## monoclinic Cu2Ga2S3Te in C2, no. 5
WC results
remark: doubtful: it includes the strain energy of another functional's geometry
formation energy referenced to the I-42d phases of CuGaTe2 and CuGaS2: 32.99 meV atom⁻¹